Within G0W0@ωB97X-D3(BJ)//ωB97X-D3(BJ), gaseous InMe3(py) (name: trimethyl(pyridine)indium) (remark: not checked against measurements) is found to have an electron binding energy of occupied level 2, numbered downward from the highest with degenerate levels taken together of 10.4 eV, an electron binding energy of occupied level 3, numbered downward from the highest with degenerate levels taken together of 10.4 eV, an electron binding energy of occupied level 4, numbered downward from the highest with degenerate levels taken together of 11.3 eV, an electron binding energy of occupied level 5, numbered downward from the highest with degenerate levels taken together of 12.8 eV, an electron binding energy of occupied level 6, numbered downward from the highest with degenerate levels taken together of 12.9 eV and an electron binding energy of occupied level 7, numbered downward from the highest with degenerate levels taken together of 13.8 eV. gaseous CdO (name: cadmium monoxide) was studied in G0W0@ωB97X-D3(BJ)//ωB97X-D3(BJ) (remark: not checked against measurements; spin-contaminated), where its electron binding energy of occupied level 2, numbered downward from the highest with degenerate levels taken together equals 10.1 eV, its electron binding energy of occupied level 3, numbered downward from the highest with degenerate levels taken together equals 10.8 eV, its electron binding energy of occupied level 4, numbered downward from the highest with degenerate levels taken together equals 11.2 eV, its electron binding energy of occupied level 5, numbered downward from the highest with degenerate levels taken together equals 11.5 eV, its electron binding energy of occupied level 6, numbered downward from the highest with degenerate levels taken together equals 12.7 eV and its electron binding energy of occupied level 7, numbered downward from the highest with degenerate levels taken together equals 18.5 eV. gaseous ZnS (name: zinc monosulfide) was studied in G0W0@ωB97X-D3(BJ)//ωB97X-D3(BJ) (remark: not checked against measurements), where its electron binding energy of occupied level 2, numbered downward from the highest with degenerate levels taken together equals 11.0 eV, its electron binding energy of occupied level 3, numbered downward from the highest with degenerate levels taken together equals 18.0 eV, its electron binding energy of occupied level 4, numbered downward from the highest with degenerate levels taken together equals 18.5 eV and its electron binding energy of occupied level 5, numbered downward from the highest with degenerate levels taken together equals 20.2 eV. Within G0W0@ωB97X-D3(BJ)//ωB97X-D3(BJ), gaseous Mg(OiPr)2 (name: diisopropoxomagnesium) (remark: not checked against measurements) is found to have an electron binding energy of occupied level 2, numbered downward from the highest with degenerate levels taken together of 12.6 eV, an electron binding energy of occupied level 3, numbered downward from the highest with degenerate levels taken together of 13.3 eV, an electron binding energy of occupied level 4, numbered downward from the highest with degenerate levels taken together of 13.6 eV, an electron binding energy of occupied level 5, numbered downward from the highest with degenerate levels taken together of 14.5 eV, an electron binding energy of occupied level 6, numbered downward from the highest with degenerate levels taken together of 15.1 eV and an electron binding energy of occupied level 7, numbered downward from the highest with degenerate levels taken together of 15.9 eV. Within G0W0@ωB97X-D3(BJ)//ωB97X-D3(BJ), gaseous Sn(OH)(OiPr) (name: hydroxo(isopropoxo)tin) (remark: not checked against measurements) is found to have an electron binding energy of occupied level 2, numbered downward from the highest with degenerate levels taken together of 10.0 eV, an electron binding energy of occupied level 3, numbered downward from the highest with degenerate levels taken together of 11.1 eV, an electron binding energy of occupied level 4, numbered downward from the highest with degenerate levels taken together of 11.4 eV, an electron binding energy of occupied level 5, numbered downward from the highest with degenerate levels taken together of 12.2 eV, an electron binding energy of occupied level 6, numbered downward from the highest with degenerate levels taken together of 12.8 eV and an electron binding energy of occupied level 7, numbered downward from the highest with degenerate levels taken together of 13.1 eV. gaseous [AlI3]2 (name: aluminium triiodide dimer) was studied in G0W0@ωB97X-D3(BJ)//ωB97X-D3(BJ) (remark: not checked against measurements), where its electron binding energy of occupied level 2, numbered downward from the highest with degenerate levels taken together equals 9.8 eV, its electron binding energy of occupied level 3, numbered downward from the highest with degenerate levels taken together equals 10.0 eV, its electron binding energy of occupied level 4, numbered downward from the highest with degenerate levels taken together equals 10.3 eV, its electron binding energy of occupied level 5, numbered downward from the highest with degenerate levels taken together equals 10.6 eV, its electron binding energy of occupied level 6, numbered downward from the highest with degenerate levels taken together equals 11.0 eV and its electron binding energy of occupied level 7, numbered downward from the highest with degenerate levels taken together equals 11.3 eV. gaseous SnF4(NCMe) (name: (acetonitrile)tetrafluorotin) was studied in G0W0@ωB97X-D3(BJ)//ωB97X-D3(BJ) (remark: not checked against measurements), where its electron binding energy of occupied level 2, numbered downward from the highest with degenerate levels taken together equals 14.3 eV, its electron binding energy of occupied level 3, numbered downward from the highest with degenerate levels taken together equals 14.6 eV, its electron binding energy of occupied level 4, numbered downward from the highest with degenerate levels taken together equals 15.0 eV, its electron binding energy of occupied level 5, numbered downward from the highest with degenerate levels taken together equals 15.9 eV, its electron binding energy of occupied level 6, numbered downward from the highest with degenerate levels taken together equals 16.9 eV and its electron binding energy of occupied level 7, numbered downward from the highest with degenerate levels taken together equals 17.7 eV. Within G0W0@ωB97X-D3(BJ)//ωB97X-D3(BJ), gaseous In(vinyl) (name: vinylindium) (remark: not checked against measurements) is found to have an electron binding energy of occupied level 2, numbered downward from the highest with degenerate levels taken together of 9.9 eV, an electron binding energy of occupied level 3, numbered downward from the highest with degenerate levels taken together of 11.7 eV, an electron binding energy of occupied level 4, numbered downward from the highest with degenerate levels taken together of 13.5 eV, an electron binding energy of occupied level 5, numbered downward from the highest with degenerate levels taken together of 15.3 eV, an electron binding energy of occupied level 6, numbered downward from the highest with degenerate levels taken together of 18.3 eV and an electron binding energy of occupied level 7, numbered downward from the highest with degenerate levels taken together of 23.5 eV.